compound, case, method, remark, result
reaction Ni(cyclo[C(CHCH3)CHCHCHCH])* → Ni* + cyclo[C(CHCH3)CHCHCHCH]* on Ni/Si-terminated NiSi(010) (axes b < a < c), -, RPBE//rev-vdW-DF2, this method puts whole depositions too far uphill; a bond is so stretched that an adsorbate may be little more than its pieces, reaction energy (each species adsorbed separately) -0.37 eV
reaction H2O* + O* → 2 OH* on Al/Cu-terminated θ-CuAl2(101), -, r²SCAN+rVV10//rev-vdW-DF2, not checked against measurements, reaction energy (each species adsorbed separately) -0.35 eV
reaction Al(CH3CH(CH2)CH3)3I* + Cu* → Al(CH3CH(CH2)CH3)2I* + Cu(CH3CH(CH2)CH3)* on Al/Cu-terminated η2-CuAl(001) (axes b < c < a), -, rev-vdW-DF2, this method puts whole depositions too far uphill, reaction energy (each species adsorbed separately) -0.89 eV
reaction Al(C2H5)(dmap)* → Al(dmap)* + C2H5* on Al-terminated Ni2Al3(10-11), dmap: 1-dimethylamino-2-propoxide, optB88-vdW//rev-vdW-DF2, this method puts whole depositions too far uphill, reaction energy (each species adsorbed separately) -0.05 eV
SiH2Cl2* scission to SiHCl2* + H* on Si-terminated PtSi (011) (axis convention b < a < c) precovered by 17.7 Pt nm⁻², simulation cell of 1.58 nm² in the surface plane, RPBE//rev-vdW-DF2, not checked against measurements; an adsorbed state may be short-lived; it may split as it lands, reaction energy (each species adsorbed separately) -1.24 eV
bare TiN(100) surface, "reaction TiCl3* → TiCl2* + Cl* (further dissociation; following TiCl4 → TiCl3* + Cl*; the grafted Ti is bonded to one N of the surface), 1.16 nm² slab cell", RPBE//r²SCAN+rVV10, not checked against measurements, "reaction energy 0.87 eV; reaction energy (to the product, at the best site found) 0.64 eV"
α-cristobalite SiO2(101) at a hydroxyl coverage of 4.9 nm⁻² (one OH per silanol Si), "reaction O-Al(NMe2)2* + H2O → O-Al(NMe2)(OH)* + HNMe2 (co-reactant's ligand exchange; following O-H* + Al(NMe2)3 → O-Al(NMe2)2* + HNMe2; the grafted Al is bonded to one O and one OH of the surface), periodic cell with a 1.63 nm² cross section", HSE06-D3(BJ)//r²SCAN+rVV10, not checked against measurements, "reaction energy (from the separated reactants to the separated products, at the best site found) -0.55 eV; reaction energy (from the separated reactants to the adsorbed products, before desorption) -1.80 eV"
elementary step AlH(CH3)2* → AlH(CH3)* + CH3* over the Al termination of Al3Ta(110) in the presence of preadsorbed tantalum (17.9 atoms/nm²), simulation cell of 1.4 nm² in the surface plane, RPBE//rev-vdW-DF2, this method puts whole depositions too far uphill; it may split as it lands; an adsorbed state may be short-lived, reaction energy (each species adsorbed separately) -0.72 eV
reaction Hf(N(CH3)2)2CpN* → Hf(N(CH3)2)CpN* + N(CH3)2* on Hf/N-terminated HfN(100), -, RPBE//rev-vdW-DF2, this method puts whole depositions too far uphill, reaction energy (each species adsorbed separately) -0.57 eV
amorphous phase of SnO2, "reaction Sn-O + NH3 → Sn-NH2 + H-O of one molecule with one Sn-O bond, one typical reaction site, bond length 2.12 Å, first shell of the attacked Sn: 6 O, of the leaving O: 4 Sn at 95°, 100° and 117° to the bond", rev-vdW-DF2 on r²SCAN+rVV10 geometries, the same calculation in r2SCAN+rVV10 missed its lab check on reaction energies; a learned potential made the glass; other bonds change too; the search is unsure in glasses with a metal, "reaction energy (from the free gas and the empty glass, negative if favourable) 2.45 eV"
W(110) at a terrace loading of 0.9 F/nm², "etch step *WO2F + *F → WO2F2(g) (the W is an adatom, and takes F from the terrace), lateral cell area of 1.13 nm²", rev-vdW-DF2//r²SCAN+rVV10, not checked against measurements, "reaction energy (to the adsorbed products, before desorption) -0.04 eV; desorption energy of the gaseous product 3.85 eV"
cyclo[CH(SiI)CHCHCHCH]_ads → cyclo[CH(Si)CHCHCHCH]_ads + I_ads at the Co/Si-terminated CoSi2(110) surface, -, RPBE//rev-vdW-DF2, not checked against measurements, reaction energy (each species adsorbed separately) -0.62 eV
reaction Rh(hfac)(CO)* → Rh(hfac)* + CO* on Rh(100), hfac: hexafluoroacetylacetonate, rev-vdW-DF2, this method puts whole depositions too far uphill; a bond is so stretched that an adsorbate may be little more than its pieces, reaction energy (each species adsorbed separately) 0.27 eV
*SiF2 → *SiF + *F over Ir(100), -, r²SCAN+rVV10//rev-vdW-DF2, not checked against measurements, reaction energy (each species adsorbed separately) 0.14 eV
amorphous phase of Ta2O5, "reaction Ta-O + HCl → Ta-Cl + H-O of one molecule with one Ta-O bond, for one representative 1.87 Å Ta–O bond, attacked Ta coordinated by 6 O, leaving O by 2 Ta, Ta–O–Ta angle 135°", r²SCAN+rVV10, this method missed its lab check on reaction energies; a learned potential made the glass; other bonds change too; the search is unsure in glasses with a metal; the molecule splits at another bond first; the attacked bond doesn't fully break, "reaction energy (from the free gas and the empty glass, negative if favourable) 1.00 eV"
dissociation step Mo(HCl)(NH)(ad) → Mo(NH)(ad) + HCl(ad) on β-Mo2N(001) with mixed Mo/N termination, -, rev-vdW-DF2, this method puts whole depositions too far uphill; the program warned about an electronic state, reaction energy (each species adsorbed separately) 0.15 eV
elementary step cyclo[CH2CH2CH2CH2CH2]* → cyclo[CH2CH2CH2CH2CH]* + H* on C54-type TiSi2(131) with mixed Si/Ti termination (lattice setting a < b < c), -, r²SCAN+rVV10//rev-vdW-DF2, not checked against measurements, reaction energy (each species adsorbed separately) 0.14 eV
bare β-Si3N4(0001), "reaction SiH2(NEt2)2 → SiH2(NEt2)* + NEt2* (dissociative adsorption), periodic cell with a 1.50 nm² cross section", rev-vdW-DF2//r²SCAN+rVV10, not checked against measurements; other bonds change too, reaction energy (from the separated reactants to the product) -5.20 eV
fluorinated α-Al2O3(0001) with 15.3×10¹⁴ F/cm², "ligand transfer F* + SiFCl3 → Cl* + SiF2Cl2, which hands Cl to a top Al atom (originally bonded to 3 O and 3 F), lateral cell area of 1.37 nm²", HSE06-D3(BJ)//r²SCAN+rVV10, not checked against measurements; a surface atom is also pulled from its site, "reaction energy (from the separated reactants to the adsorbed products, before desorption) 1.81 eV"
decomposition of adsorbed TaNI3 to adsorbed TaNI2 and adsorbed I on the nitrogen-terminated (10-11) face of ε-TaN, -, r²SCAN+rVV10//rev-vdW-DF2, this method puts whole depositions too far uphill, reaction energy (each species adsorbed separately) -0.67 eV
amorphous phase of SrTiO3, "reaction Sr-O + NH3 → Sr-NH2 + H-O of one molecule with one Sr-O bond, one reaction site selected for a low transition state, bond length 2.41 Å, 7 O on the attacked Sr, 2 Ti and 1 Sr on the leaving O, angles to that bond at O of 106° and 159°", r²SCAN on r²SCAN+rVV10 geometries, the same calculation in r2SCAN+rVV10 missed its lab check on reaction energies; a learned potential made the glass; other bonds change too; the search is unsure in glasses with a metal; the attacked bond doesn't fully break, "reaction energy (from the free gas and the empty glass, negative if favourable) 0.51 eV"
"hydroxylated monoclinic ZrO2(-111), with 4.5 bridging OH per nm²", "reaction O-H* + Zr(MeCp)2Me(OMe) → O-Zr(MeCp)2Me* + MeOH (first ligand exchange), periodic cell with a 1.33 nm² cross section", HSE06-D3(BJ)//r²SCAN+rVV10, not checked against measurements, "reaction energy (from the separated reactants to the separated products) -1.34 eV; reaction energy (from the separated reactants to the adsorbed products, before desorption) -1.60 eV; desorption energy of the gaseous product 0.25 eV"
surface reaction CH3CH2I_ads → CH3CHI_ads + H_ads on Mo(110) with 8.9 × 10¹⁴ cm⁻² of preadsorbed Cl, simulation cell of 1.12 nm² in the surface plane, r²SCAN+rVV10//rev-vdW-DF2, "not checked against measurements; the layer rearranges into a higher form than its reference, and a lower one may exist", reaction energy (each species adsorbed separately) 1.28 eV
dissociation of adsorbed CHCHC into adsorbed CHC and CH on the Si-terminated Mo5Si3(110) surface, -, optB88-vdW//rev-vdW-DF2, not checked against measurements, reaction energy (each species adsorbed separately) 0.08 eV
"hydroxylated bixbyite Y2O3(111), with 3.1 bridging OH per nm²", "etch step HBr(g) → Br (on 1 Y) + H (on 1 O) (HBr splitting its H-Br bond, starting over Y and O), lateral cell area of 1.94 nm²", rev-vdW-DF2//r²SCAN+rVV10, not checked against measurements, reaction energy (from the separated reactants to the product) -2.15 eV
Ru(10-10) with 1.1 Cl per nm² on its terrace, "etch step *RuOCl + *Cl → RuOCl2(g) (the Ru is an adatom, and takes Cl from the terrace), 0.92 nm² cell", rev-vdW-DF2//r²SCAN+rVV10, not checked against measurements; its electronic state is in doubt; r2SCAN+rVV10's magnetism here may be an artefact, "reaction energy (to the adsorbed products, before desorption) 0.37 eV"
reaction Si3H8* → SiH3SiHSiH3* + H* on Si-terminated MnP-type RhSi(011) (axes b < a < c) precovered with 4.4 CH2CHCH2 per nm², simulation cell of 1.58 nm² in the surface plane, RPBE//rev-vdW-DF2, "not checked against measurements; the layer rearranges into a higher form than its reference, and a lower one may exist; a pose with a barely broken bond is lower; an adsorbed state may be short-lived", reaction energy (each species adsorbed separately) 1.39 eV
splitting of adsorbed SiF3 into adsorbed SiF2 and one fluorine adatom on the silicon-terminated (210) face of HfSi (axis lengths b < c < a), -, r²SCAN+rVV10//rev-vdW-DF2, not checked against measurements, reaction energy (each species adsorbed separately) 0.08 eV
amorphous phase of La2Hf2O7, "reaction La-O + HF → La-F + H-O of one molecule with one La-O bond, for cleavage of one typical La–O bond of length 2.58 Å, La center bound to 9 O, departing O bound to 2 Hf and 2 La, angles at O of 92°, 98° and 140° to the bond", rev-vdW-DF2 on r²SCAN+rVV10 geometries, the same calculation in r2SCAN+rVV10 missed its lab check on reaction energies; a learned potential made the glass; other bonds change too; the search is unsure in glasses with a metal; the molecule falls apart with no barrier; the attacked bond doesn't fully break, "reaction energy (from the free gas and the empty glass, negative if favourable) -0.58 eV"
"hydrogenated amorphous silicon, with 10% H (modelled as H12Si108)", "reaction Si-H + CH3OH → Si-OCH3 + H2 of one molecule with one Si-H bond, mean over 3 typical bonds", rev-vdW-DF2 on r²SCAN+rVV10 geometries, the same calculation in r2SCAN+rVV10 missed its lab check on reaction energies; a learned potential made the glass; some cells of the glass have a lower form, "reaction energy (from the free gas and the empty glass, with the by-product removed to the gas, negative if favourable) -0.02 eV"
amorphous phase of Ta3N5, "reaction Ta-N + NH3 → Ta-NH2 + H-N of one molecule with one Ta-N bond, averaged over 3 representative bonds", rev-vdW-DF2 on r²SCAN+rVV10 geometries, the same calculation in r2SCAN+rVV10 missed its lab check on reaction energies; a learned potential made the glass; the search is unsure in glasses with a metal; at some sites the attacked bond doesn't fully break; at some sites the search may have missed a lower form, "reaction energy (from the free gas and the empty glass, negative if favourable) 1.36 eV"
amorphous phase of HfAl2O5, "reaction Hf-O + NH3 → Hf-NH2 + H-O of one molecule with one Hf-O bond, scissile bond of 1.96 Å chosen to give a low-energy product, attacked Hf center 6-fold coordinated by O, departing O 2-fold by Hf with a bond angle of 139°", PBE0-D3(BJ) on r²SCAN+rVV10 geometries, the same calculation in r2SCAN+rVV10 missed its lab check on reaction energies; a learned potential made the glass; other bonds change too; the search is unsure in glasses with a metal, "reaction energy (from the free gas and the empty glass, negative if favourable) -0.58 eV"